{"formula": "polar orthorhombic (Pca21) HfO2 with Gd on 3.12% of the cation sites and Ta on 3.12% of the cation sites", "case": "fully relaxed, single Hf30GdTaO64 SQS", "xc": "r²SCAN", "mean static relative permittivity at constant strain": 22.1, "static dielectric tensor component ε11 at fixed strain, with 1 along the long axis a": 19.6, "ε22^S (static)": 24.3, "static dielectric constant along the polar c axis at fixed strain": 22.5}
{"formula": "charge-compensated Al/Ge co-doped polar orthorhombic ZrO2 (Pca2_1) with Al on 12.5% and Ge on 6.25% of cation sites and vacancies on 3.12% of O sites", "case": "fully relaxed, single Zr26Al4Ge2O62 SQS", "xc": "r2SCAN+rVV10", "remark": "the polar phase is strongly distorted", "mean static relative permittivity at constant strain": 25.7, "static dielectric tensor component ε11 at fixed strain, with 1 along the long axis a": 19.2, "ε22^S (static)": 27.7, "static dielectric constant along the polar c axis at fixed strain": 30.1}
{"formula": "tetragonal (P42/nmc) Hf0.5Zr0.5O2 with Si on 9.38% of the cation sites", "case": "stress-free, one quasi-random Zr15Hf14Si3O64 cell", "xc": "r2SCAN+rVV10", "remark": "this method missed its lab check; the tetragonal cell is distorted, and is tetragonal only on average; the cell is held, and may deform if free", "mean static relative permittivity at constant strain": 44.2, "lowest principal static dielectric constant at constant strain": 18.3, "intermediate principal clamped static permittivity ε^S": 39.2, "highest principal static k value at fixed strain": 75.0}
{"formula": "polar orthorhombic (Pca21) Hf0.5Zr0.5O2 with Ca on 3.12% of the cation sites and compensating vacancies on 1.56% of the O sites", "case": "(111) film at +1% biaxial strain, one quasi-random Zr16Hf15CaO63 cell", "xc": "PBEsol", "remark": "not checked against measurements", "mean static relative permittivity at constant strain": 25.4, "out-of-plane static relative permittivity of the film, strain-clamped": 25.0, "average high-frequency dielectric constant ε∞": 5.26, "static dielectric tensor component ε11 at fixed strain, with 1 along the long axis a": 21.9, "ε22^S (static)": 27.5, "static dielectric constant along the polar c axis at fixed strain": 26.8}
{"formula": "Hf0.5Zr0.5O2 (polar orthorhombic Pca2₁) doped with Ca on 9.38% of the cation sublattice and charge-balanced by vacancies on 4.69% of O sites", "case": "fully relaxed, single Zr15Hf14Ca3O61 SQS", "xc": "r²SCAN", "remark": "the polar phase is strongly distorted; a more distorted form of the stress-free polar phase is lower; linear only in small fields", "mean static relative permittivity at constant strain": 28.8, "static dielectric tensor component ε11 at fixed strain, with 1 along the long axis a": 21.2, "ε22^S (static)": 25.2, "static dielectric constant along the polar c axis at fixed strain": 39.8}
{"formula": "polar orthorhombic (Pca21) HfO2 with La on 6.25% of the cation sites and Nb on 6.25% of the cation sites", "case": "(001) film, biaxial strain ε = -2%, one quasi-random cation arrangement in a Hf28La2Nb2O64 cell", "xc": "r²SCAN", "remark": "not checked against measurements", "mean static relative permittivity at constant strain": 22.5, "out-of-plane static relative permittivity of the film, strain-clamped": 23.9, "average high-frequency dielectric constant ε∞": 4.84, "static dielectric tensor component ε11 at fixed strain, with 1 along the long axis a": 19.8, "ε22^S (static)": 23.9, "static dielectric constant along the polar c axis at fixed strain": 23.9}
{"formula": "TiO2 (rutile, 12 f.u.) with Ga-for-Ti substitution (×3) and interstitial Ga (×1)", "case": "minimum-energy configuration among those tried, relaxed to σ = 0, SG P1, ideal rutile axes a ≤ b, one domain, 0 K, constant strain", "xc": "PBEsol", "remark": "the same calculation in r2SCAN+rVV10 missed its lab check; the rutile cell can't hold a distortion that may lower it; undoped rutile TiO2 comes out much too soft", "average static dielectric constant": 66.6, "static relative permittivity along the a axis": 54.6, "total (electronic + ionic) dielectric constant along b": 52.9, "c-axis static dielectric constant": 92.4}
{"formula": "monoclinic (P21/c) HfO2 where La occupies 3.12% of the cation sites and F occupies 1.56% of the anion sites", "case": "fully relaxed, single Hf31LaO63F SQS", "xc": "r2SCAN+rVV10", "mean static relative permittivity at constant strain": 17.6, "lowest principal static dielectric constant at constant strain": 14.4, "intermediate principal clamped static permittivity ε^S": 18.4, "highest principal static k value at fixed strain": 19.9}
{"formula": "O-deficient, Ca-doped monoclinic HfO2 (P21/c), 6.25% of cation sites holding Ca and 3.12% of O sites empty for charge neutrality", "case": "epitaxially strained to the (111) plane of the polar phase at +2% biaxial strain, in its own lowest-energy orientation, single Hf30Ca2O62 SQS", "xc": "r2SCAN+rVV10", "remark": "not checked against measurements", "mean static relative permittivity at constant strain": 17.8, "out-of-plane static permittivity at fixed strain, long axis about 55° and twofold axis about 55° from the film normal, with the normal inside the obtuse monoclinic angle": 18.2, "average high-frequency dielectric constant ε∞": 4.58, "lowest principal static dielectric constant at constant strain": 15.3, "intermediate principal clamped static permittivity ε^S": 18.4, "highest principal static k value at fixed strain": 19.7}
{"formula": "Ca-doped, O-deficient tetragonal ZrO2 (P42/nmc) with Ca on 3.12% of cation sites and compensating vacancies on 1.56% of O sites", "case": "epitaxially strained to the (111) plane of the polar phase at 0% biaxial strain, in its own lowest-energy orientation, single Zr31CaO63 SQS", "xc": "LDA", "remark": "the same calculation in r2SCAN+rVV10 missed its lab check", "mean static relative permittivity at constant strain": 39.9, "clamped out-of-plane static dielectric constant, with the fourfold axis tilted about 55° from the normal": 38.0, "lowest principal static dielectric constant at constant strain": 21.4, "intermediate principal clamped static permittivity ε^S": 48.9, "highest principal static k value at fixed strain": 49.4}
{"formula": "TiO2 (anatase, 16 f.u.) with 2 of the Ti sites occupied by Sc and 1 of the O sites vacant", "case": "lowest arrangement found, stress-free, space group Pm, the ideal anatase cell's axes a ≤ b, single domain at 0 K and fixed strain", "xc": "LDA", "remark": "the same calculation in r2SCAN+rVV10 missed its lab check", "average static dielectric constant": 38.4, "static relative permittivity along the a axis": 45.7, "total (electronic + ionic) dielectric constant along b": 47.4, "c-axis static dielectric constant": 22.3}
{"formula": "m-phase HfO2 (P21/c) with a silicon content of 6.25% of all cations", "case": "epitaxially strained to the (001) plane of the polar phase at -1% biaxial strain, in its own lowest-energy orientation, single Hf30Si2O64 SQS", "xc": "r2SCAN+rVV10", "remark": "not checked against measurements; the monoclinic phase is strongly distorted", "mean static relative permittivity at constant strain": 18.4, "out-of-plane static permittivity at fixed strain, long axis along the film normal and twofold axis in plane": 16.3, "average high-frequency dielectric constant ε∞": 4.49, "lowest principal static dielectric constant at constant strain": 15.6, "intermediate principal clamped static permittivity ε^S": 17.4, "highest principal static k value at fixed strain": 22.1}
{"formula": "ZrO2 (polar orthorhombic Pca2₁) doped with Zn on 3.12% of the cation sublattice and charge-balanced by vacancies on 1.56% of O sites", "case": "fully relaxed, single Zr31ZnO63 SQS", "xc": "HSE06", "mean static relative permittivity at constant strain": 24.8, "static dielectric tensor component ε11 at fixed strain, with 1 along the long axis a": 20.7, "ε22^S (static)": 26.3, "static dielectric constant along the polar c axis at fixed strain": 27.3}
{"formula": "polar orthorhombic (Pca21) Hf0.5Zr0.5O2 with N on 3.12% of the anion sites and compensating vacancies on 1.56% of the O sites", "case": "(001) film, biaxial strain ε = 0%, one quasi-random cation arrangement in a Hf16Zr16O61N2 cell", "xc": "PBEsol", "remark": "not checked against measurements", "mean static relative permittivity at constant strain": 24.0, "out-of-plane static relative permittivity of the film, strain-clamped": 24.9, "average high-frequency dielectric constant ε∞": 5.41, "static dielectric tensor component ε11 at fixed strain, with 1 along the long axis a": 21.3, "ε22^S (static)": 25.7, "static dielectric constant along the polar c axis at fixed strain": 24.9}
{"formula": "monoclinic (P21/c) Hf0.5Zr0.5O2 with La on 3.12% of the cation sites and Ta on 3.12% of the cation sites", "case": "stress-free, one quasi-random Hf15Zr15LaTaO64 cell", "xc": "PBEsol", "mean static relative permittivity at constant strain": 20.1, "lowest principal static dielectric constant at constant strain": 16.4, "intermediate principal clamped static permittivity ε^S": 20.9, "highest principal static k value at fixed strain": 23.1}
{"formula": "m-phase HfO2 (P21/c) with a zirconium content of 25% of all cations", "case": "fully relaxed, single Hf24Zr8O64 SQS", "xc": "r²SCAN", "mean static relative permittivity at constant strain": 18.2, "lowest principal static dielectric constant at constant strain": 15.0, "intermediate principal clamped static permittivity ε^S": 18.9, "highest principal static k value at fixed strain": 20.8}
{"formula": "Al-doped, O-deficient tetragonal HfO2 (P42/nmc) with Al on 12.5% of cation sites and compensating vacancies on 3.12% of O sites", "case": "epitaxially strained to the (001) plane of the polar phase at -2% biaxial strain, in its own lowest-energy orientation, single Hf28Al4O62 SQS", "xc": "r2SCAN+rVV10", "remark": "this method missed its lab check; the tetragonal cell is distorted, and is tetragonal only on average", "mean static relative permittivity at constant strain": 28.0, "mechanically clamped static dielectric constant in the film's thickness direction, with the fourfold axis in that direction": 18.0, "lowest principal static dielectric constant at constant strain": 17.6, "intermediate principal clamped static permittivity ε^S": 22.4, "highest principal static k value at fixed strain": 43.9}
{"formula": "O-deficient, Y-doped monoclinic ZrO2 (P21/c), 6.25% of cation sites holding Y and 1.56% of O sites empty for charge neutrality", "case": "epitaxially strained to the (001) plane of the polar phase at +1% biaxial strain, in its own lowest-energy orientation, single Zr30Y2O63 SQS", "xc": "LDA", "remark": "not checked against measurements", "mean static relative permittivity at constant strain": 19.5, "out-of-plane static permittivity at fixed strain, long axis along the film normal and twofold axis in plane": 16.4, "average high-frequency dielectric constant ε∞": 5.21, "lowest principal static dielectric constant at constant strain": 16.2, "intermediate principal clamped static permittivity ε^S": 20.7, "highest principal static k value at fixed strain": 21.7}
{"formula": "m-phase Hf0.5Zr0.5O2 (P21/c) with a germanium content of 6.25% of all cations", "case": "epitaxially strained to the (001) plane of the polar phase at +3% biaxial strain, in its own lowest-energy orientation, single Hf15Zr15Ge2O64 SQS", "xc": "r²SCAN", "remark": "not checked against measurements", "mean static relative permittivity at constant strain": 19.1, "clamped static ε⊥ with the long axis and the twofold axis in-plane": 20.9, "average high-frequency dielectric constant ε∞": 4.65, "lowest principal static dielectric constant at constant strain": 16.4, "intermediate principal clamped static permittivity ε^S": 20.0, "highest principal static k value at fixed strain": 21.1}
{"formula": "Hf0.5Zr0.5O2 (polar orthorhombic Pca2₁) doped with Tb on 12.5% of the cation sublattice and charge-balanced by vacancies on 3.12% of O sites", "case": "fully relaxed, single Hf14Zr14Tb4O62 SQS", "xc": "LDA", "mean static relative permittivity at constant strain": 24.8, "static dielectric tensor component ε11 at fixed strain, with 1 along the long axis a": 21.0, "ε22^S (static)": 25.0, "static dielectric constant along the polar c axis at fixed strain": 28.3}
{"formula": "tetragonal P42/nmc HfO2 with Sc and Ta substituting 6.25% and 6.25% of the cations, respectively", "case": "fully relaxed, single Hf28Sc2Ta2O64 SQS", "xc": "HSE06", "remark": "the same calculation in r2SCAN+rVV10 missed its lab check; the tetragonal cell is distorted, and is tetragonal only on average; the cell is held, and may deform if free; functionals disagree widely", "mean static relative permittivity at constant strain": 46.0, "lowest principal static dielectric constant at constant strain": 18.4, "intermediate principal clamped static permittivity ε^S": 56.6, "highest principal static k value at fixed strain": 63.0}
{"formula": "Ca-doped, O-deficient tetragonal HfO2 (P42/nmc) with Ca on 3.12% of cation sites and compensating vacancies on 1.56% of O sites", "case": "epitaxially strained to the (001) plane of the polar phase at -2% biaxial strain, in its own lowest-energy orientation, single Hf31CaO63 SQS", "xc": "r²SCAN", "remark": "the same calculation in r2SCAN+rVV10 missed its lab check", "mean static relative permittivity at constant strain": 58.5, "out-of-plane static permittivity at fixed strain, fourfold axis in plane": 88.8, "lowest principal static dielectric constant at constant strain": 18.5, "intermediate principal clamped static permittivity ε^S": 67.8, "highest principal static k value at fixed strain": 89.2}
{"formula": "Ni-doped, O-deficient tetragonal ZrO2 (P42/nmc) with Ni on 9.38% of cation sites and compensating vacancies on 4.69% of O sites", "case": "fully relaxed, single Zr29Ni3O61 SQS", "xc": "PBEsol", "remark": "the same calculation in r2SCAN+rVV10 missed its lab check", "mean static relative permittivity at constant strain": 36.3, "lowest principal static dielectric constant at constant strain": 28.1, "intermediate principal clamped static permittivity ε^S": 34.4, "highest principal static k value at fixed strain": 46.3}
{"formula": "polar orthorhombic (Pca21) ZrO2 with La on 6.25% of the cation sites and Mo on 3.12% of the cation sites", "case": "fully relaxed, single Zr29La2MoO64 SQS", "xc": "r²SCAN", "mean static relative permittivity at constant strain": 28.9, "static dielectric tensor component ε11 at fixed strain, with 1 along the long axis a": 23.5, "ε22^S (static)": 31.3, "static dielectric constant along the polar c axis at fixed strain": 31.8}
{"formula": "(Y, Ta) co-doped monoclinic HfO2 (P21/c) with 3.12% Y and 3.12% Ta on the cation sites", "case": "fully relaxed, single Hf30YTaO64 SQS", "xc": "r²SCAN", "mean static relative permittivity at constant strain": 17.9, "lowest principal static dielectric constant at constant strain": 14.7, "intermediate principal clamped static permittivity ε^S": 18.6, "highest principal static k value at fixed strain": 20.5}
{"formula": "perovskite SrTiO3 supercell of 8 formula units with 1 Ti replaced by Ga and another 1 by Ta", "case": "lowest arrangement found, stress-free, space group R3, pseudocubic axes a ≤ b ≤ c, single domain at 0 K and fixed strain", "xc": "r2SCAN+rVV10 with PBEsol's Born charges and ε∞", "remark": "this method missed its lab check; functionals disagree over twofold along one direction; functionals disagree on whether it's polar; the cell is polar, so this may be a frozen ferroelectric's response; omits the quantum motion that keeps real SrTiO3 non-polar", "average static dielectric constant": 256, "static relative permittivity along the a axis": 256, "total (electronic + ionic) dielectric constant along b": 256, "c-axis static dielectric constant": 256}
{"formula": "rutile-structured TiO2 with 2 aluminum substituted for titanium and 1 missing oxygen atom per 8 formula units", "case": "lowest arrangement found, (110) film strained 50% of the way to the lattice of MoO2, space group Cm, the ideal rutile cell's axes a ≤ b, single domain at 0 K and fixed strain", "xc": "r2SCAN+rVV10 with PBEsol's Born charges and ε∞", "remark": "this method missed its lab check; the cell is polar, so this may be a frozen ferroelectric's response; undoped rutile TiO2 comes out much too soft", "average static dielectric constant": 60.7, "out-of-plane ε(0)": 38.5, "static relative permittivity along the a axis": 43.1, "total (electronic + ionic) dielectric constant along b": 43.1, "c-axis static dielectric constant": 95.8}
{"formula": "monoclinic (P21/c) ZrO2 with Fe on 12.5% of the cation sites and compensating vacancies on 3.12% of the O sites", "case": "stress-free, one quasi-random Zr28Fe4O62 cell", "xc": "r2SCAN+rVV10", "mean static relative permittivity at constant strain": 20.9, "lowest principal static dielectric constant at constant strain": 17.5, "intermediate principal clamped static permittivity ε^S": 21.8, "highest principal static k value at fixed strain": 23.5}
{"formula": "rutile-structured TiO2 with 1 beryllium substituted for titanium and 1 missing oxygen atom per 16 formula units", "case": "minimum-energy configuration among those tried, relaxed to σ = 0, SG P1, ideal rutile axes a ≤ b, one domain, 0 K, constant strain", "xc": "LDA", "remark": "the same calculation in r2SCAN+rVV10 missed its lab check; the rutile cell is partly reconstructed; the rutile cell can't hold a distortion that may lower it; the cell is polar, so this may be a frozen ferroelectric's response; undoped rutile TiO2 comes out much too soft", "average static dielectric constant": 109, "static relative permittivity along the a axis": 73.6, "total (electronic + ionic) dielectric constant along b": 85.1, "c-axis static dielectric constant": 169}
{"formula": "TiO2 in the anatase structure", "case": "(100) film at -0.5% biaxial strain, space group Imma, the ideal anatase cell's axes, single domain at 0 K and fixed strain", "xc": "LDA", "remark": "the same calculation in r2SCAN+rVV10 missed its lab check", "average static dielectric constant": 44.1, "out-of-plane ε(0)": 56.5, "static relative permittivity along the a axis": 56.5, "total (electronic + ionic) dielectric constant along b": 49.0, "c-axis static dielectric constant": 26.9}
{"formula": "Sr-doped, O-deficient tetragonal Hf0.25Zr0.75O2 (P42/nmc) with Sr on 3.12% of cation sites and compensating vacancies on 1.56% of O sites", "case": "fully relaxed, single Zr24Hf7SrO63 SQS", "xc": "PBEsol", "remark": "the same calculation in r2SCAN+rVV10 missed its lab check; the tetragonal cell is distorted, and is tetragonal only on average", "mean static relative permittivity at constant strain": 37.1, "lowest principal static dielectric constant at constant strain": 27.0, "intermediate principal clamped static permittivity ε^S": 41.0, "highest principal static k value at fixed strain": 43.4}
{"formula": "Ruddlesden-Popper Sr3Ti2O7", "case": "(001) film clamped to the lattice of SrRuO3, space group I4/mmm, the ideal Ruddlesden-Popper cell's axes a ≤ b, single domain at 0 K and fixed strain", "xc": "LDA", "remark": "the same calculation in r2SCAN+rVV10 missed its lab check", "average static dielectric constant": 116, "out-of-plane ε(0)": 26.1, "static relative permittivity along the a axis": 161, "total (electronic + ionic) dielectric constant along b": 161, "c-axis static dielectric constant": 26.1}